HgGa4As4S(11-20) slab in R3m, No. 160, film 8.0 angstroms in thickness by r2SCAN+rVV10 (remark: doubtful: it includes the strain energy of another functional's geometry) => surface energy 0.71 J/m²
Sr2Ca6Ir(111) slab in Fm-3m, No. 225, film 19.5 angstroms in thickness by DFT-PBEsol => surface energy 0.40 J/m²
CaLaZn in I4mm, (100) surface, 5.4 Å film by SevenNet-l3i5 (machine-learned potential) => surface energy 0.49 J/m²
Hf4GePN2(11-20) slab in P-6m2, No. 187, film 8.2 angstroms in thickness by DFT-PBEsol => surface energy 2.05 J/m²